First-principles data

| Compound | Functional | Interface energy [J/m²] |
|---|---|---|
| HfMo2/diamond(110) interface | r2SCAN | 3.71 |
| HfPd3/AlP(001) interface | r2SCAN | 1.28 |
| WGe2/4H-SiC(000-1) interface | r2SCAN | 2.04 |
| IrGa/diamond(110) interface | r2SCAN | 3.46 |
| Au3Cu/GaN(0001) interface | r2SCAN | 1.30 |
| MgAu/4H-SiC(0001) interface | r2SCAN | 2.13 |
| Pt on BAs(110) | r2SCAN | -0.07 |
| ZrRh3/GaSb(110) interface | r2SCAN | 0.22 |
| ScRh/N-terminated diamond(001) interface | r2SCAN | 1.68 |
| HfGa3/AlGaN2(10-10) interface | r2SCAN | 0.95 |
| TiAl/CdSe(0001) interface | r2SCAN | -0.17 |
| Tl/InP(110) interface | r2SCAN | 0.59 |
| ErBi/Si(111) interface | r2SCAN | 0.65 |
| TaIr3/GaN(000-1) interface | r2SCAN | 1.82 |
| Ag3Sn/3C-SiC(110) interface | r2SCAN | 2.26 |
| Hf5Sn3/CdZnTe2(001) interface | r2SCAN | 0.35 |
| YRh/Si(001) interface | r2SCAN | -0.45 |
| LaZn4/GaN(0001) interface | r2SCAN | 1.17 |
| YAu/Si(110) interface | r2SCAN | 0.52 |
| ScGa/Ge(001) interface | r2SCAN | -0.36 |
| Ta2Ni/GaN(000-1) interface | r2SCAN | 1.08 |
| Nb3Au2 on CdS(10-10) | r2SCAN | 0.08 |
| Na on AlN(000-1) | r2SCAN | 1.74 |
| PtGe/AlGaAs2(110) interface | r2SCAN | 0.78 |